Calculated properties

| formula | symmetry | method | result |
|---|---|---|---|
| Sc₂TiB₆ | P6/mmm | r²SCAN | width of the hyperbolic region 0.00 eV; mean interband ε″ (800–2500 nm) 8.2 |
| LiTl₂RhBr₆ | P3̄m1 | HSE06 | computed energy gap 2.63 eV |
| Ba₈IrAu₂ | C2/m | r²SCAN | compression modulus 16 GPa |
| LiLa2PtO6 | P21/c | r²SCAN | net magnetization 0.094 T; electron spin polarisation at ε_F -94 % |
| Mg₁₄NiFeO₁₆ | P4/mmm | r²SCAN+U | Mg–O nearest-neighbor distance 2.06 Å; Fe–O nearest-neighbor distance 2.10 Å; Ni–O nearest-neighbor distance 2.10 Å |
| SrAgZn₂ | R3m | r²SCAN | compression modulus 46 GPa |
| LaGeF₇ | P2₁/c | r²SCAN shifted to the HSE06 gap | absorption threshold for vertical transitions at α = 1 μm⁻¹ 8.90 eV; computed energy difference ΔE (absorption onset minus band gap) 0.02 eV; absorption threshold for vertical transitions at α = 10 μm⁻¹ 9.04 eV; α at 589 nm (direct transitions only) 0.00 per μm; limiting efficiency of a 0.5-micrometre-thick solar cell based on the direct absorption spectrum 0.0 % |
| CaPdAu₂ | R3̄m | r²SCAN | Au–Au nearest-neighbor distance 2.74 Å; Pd–Au nearest-neighbor distance 2.76 Å; Ca–Au nearest-neighbor distance 3.17 Å; Ca–Pd nearest-neighbor distance 3.19 Å |